| Compound | Space group | Case | Method | Result |
|---|---|---|---|---|
| (11-20)-oriented trigonal WMoCrC₃ surface | No. 156 | slab thickness = 7.1 Å | HSEsol | computed band gap Eg 0.00 eV |
| monoclinic ordered Ta₀.₂₅Nb₀.₇₅Al₃ | No. 10 | Ge dopant on an Al site (site 1 of 6), substituted fraction x = 1/24 | MACE-MPA-0 (machine-learned potential) | energy of substitution 0.39 eV |
| orthorhombic BaVO₂H | No. 47 | - | PBEsol | lattice parameter a 3.914 angstrom; length of lattice vector b 3.924 angstrom; cell parameter along the c axis 3.928 angstrom |
| PtPbBi6I12 | R-3 | Br substituting for I (3-fold site), 1 in 24 | MACE-MPA-0+D3(BJ) (machine-learned potential) | energy of substitution -0.26 eV |